Relaxed structures from a DFT study of SiF adsorbed on Rh(100)

They can include metastable forms and reference structures, such as a clean host or a free molecule. Learned potentials proposed many of the starting structures, and made any amorphous part.

A slab (FRh80Si), relaxed in rev-vdW-DF2 with the first 48 atoms held:
82
Lattice="10.7803 0 0 0 10.7803 0 0 0 25" pbc="T T F"
Rh 0 0 6
Rh 2.695 0 6
Rh 5.39 0 6
Rh 8.085 0 6
Rh 0 2.695 6
Rh 2.695 2.695 6
Rh 5.39 2.695 6
Rh 8.085 2.695 6
Rh 0 5.39 6
Rh 2.695 5.39 6
Rh 5.39 5.39 6
Rh 8.085 5.39 6
Rh 0 8.085 6
Rh 2.695 8.085 6
Rh 5.39 8.085 6
Rh 8.085 8.085 6
Rh 1.347 1.347 7.906
Rh 4.043 1.347 7.906
Rh 6.738 1.347 7.906
Rh 9.433 1.347 7.906
Rh 1.347 4.043 7.906
Rh 4.043 4.043 7.906
Rh 6.738 4.043 7.906
Rh 9.433 4.043 7.906
Rh 1.347 6.738 7.906
Rh 4.043 6.738 7.906
Rh 6.738 6.738 7.906
Rh 9.433 6.738 7.906
Rh 1.347 9.433 7.906
Rh 4.043 9.433 7.906
Rh 6.738 9.433 7.906
Rh 9.433 9.433 7.906
Rh 0 0 9.811
Rh 2.695 0 9.811
Rh 5.39 0 9.811
Rh 8.085 0 9.811
Rh 0 2.695 9.811
Rh 2.695 2.695 9.811
Rh 5.39 2.695 9.811
Rh 8.085 2.695 9.811
Rh 0 5.39 9.811
Rh 2.695 5.39 9.811
Rh 5.39 5.39 9.811
Rh 8.085 5.39 9.811
Rh 0 8.085 9.811
Rh 2.695 8.085 9.811
Rh 5.39 8.085 9.811
Rh 8.085 8.085 9.811
Rh 4.043 1.349 11.738
Rh 9.433 1.345 11.735
Rh 1.34 1.355 11.719
Rh 6.745 1.355 11.719
Rh 1.35 4.043 11.735
Rh 4.043 4.043 11.739
Rh 6.735 4.043 11.735
Rh 9.433 4.043 11.727
Rh 1.34 6.73 11.719
Rh 4.043 6.737 11.738
Rh 6.745 6.73 11.719
Rh 9.433 6.741 11.735
Rh 1.347 9.433 11.738
Rh 4.043 9.433 11.746
Rh 6.739 9.433 11.738
Rh 9.433 9.433 11.739
Rh 2.675 0.02 13.603
Rh 5.41 0.019 13.603
Rh 8.089 0.006 13.556
Rh 10.776 0.006 13.556
Rh 0.001 2.694 13.554
Rh 2.689 2.699 13.556
Rh 5.396 2.699 13.556
Rh 8.084 2.694 13.554
Rh 0.001 5.391 13.554
Rh 2.689 5.386 13.556
Rh 5.396 5.386 13.556
Rh 8.084 5.391 13.554
Rh 2.675 8.066 13.603
Rh 5.409 8.066 13.603
Rh 8.089 8.079 13.556
Rh 10.776 8.079 13.556
Si 4.042 9.433 14.99
F 4.039 9.434 16.597

A slab (FRh80Si), relaxed in rev-vdW-DF2 with the first 48 atoms held:
82
Lattice="10.7803 0 0 0 10.7803 0 0 0 25" pbc="T T F"
Rh 0 0 6
Rh 2.695 0 6
Rh 5.39 0 6
Rh 8.085 0 6
Rh 0 2.695 6
Rh 2.695 2.695 6
Rh 5.39 2.695 6
Rh 8.085 2.695 6
Rh 0 5.39 6
Rh 2.695 5.39 6
Rh 5.39 5.39 6
Rh 8.085 5.39 6
Rh 0 8.085 6
Rh 2.695 8.085 6
Rh 5.39 8.085 6
Rh 8.085 8.085 6
Rh 1.347 1.347 7.906
Rh 4.043 1.347 7.906
Rh 6.738 1.347 7.906
Rh 9.433 1.347 7.906
Rh 1.347 4.043 7.906
Rh 4.043 4.043 7.906
Rh 6.738 4.043 7.906
Rh 9.433 4.043 7.906
Rh 1.347 6.738 7.906
Rh 4.043 6.738 7.906
Rh 6.738 6.738 7.906
Rh 9.433 6.738 7.906
Rh 1.347 9.433 7.906
Rh 4.043 9.433 7.906
Rh 6.738 9.433 7.906
Rh 9.433 9.433 7.906
Rh 0 0 9.811
Rh 2.695 0 9.811
Rh 5.39 0 9.811
Rh 8.085 0 9.811
Rh 0 2.695 9.811
Rh 2.695 2.695 9.811
Rh 5.39 2.695 9.811
Rh 8.085 2.695 9.811
Rh 0 5.39 9.811
Rh 2.695 5.39 9.811
Rh 5.39 5.39 9.811
Rh 8.085 5.39 9.811
Rh 0 8.085 9.811
Rh 2.695 8.085 9.811
Rh 5.39 8.085 9.811
Rh 8.085 8.085 9.811
Rh 1.347 1.345 11.735
Rh 6.738 1.349 11.738
Rh 4.034 1.356 11.719
Rh 9.441 1.355 11.719
Rh 1.347 4.043 11.728
Rh 4.045 4.043 11.735
Rh 6.738 4.043 11.739
Rh 9.43 4.043 11.735
Rh 1.347 6.741 11.735
Rh 4.035 6.73 11.719
Rh 6.738 6.737 11.738
Rh 9.44 6.73 11.72
Rh 1.347 9.433 11.739
Rh 4.042 9.433 11.738
Rh 6.738 9.433 11.746
Rh 9.434 9.433 11.738
Rh 0.004 0.006 13.556
Rh 2.691 0.006 13.556
Rh 5.37 0.02 13.602
Rh 8.105 0.019 13.603
Rh -0.001 2.695 13.555
Rh 2.696 2.694 13.555
Rh 5.384 2.699 13.556
Rh 8.091 2.699 13.556
Rh -0.001 5.391 13.555
Rh 2.696 5.391 13.555
Rh 5.384 5.386 13.556
Rh 8.091 5.386 13.556
Rh 0.004 8.079 13.556
Rh 2.691 8.079 13.556
Rh 5.371 8.066 13.603
Rh 8.104 8.066 13.604
Si 6.737 9.434 14.99
F 6.734 9.438 16.596
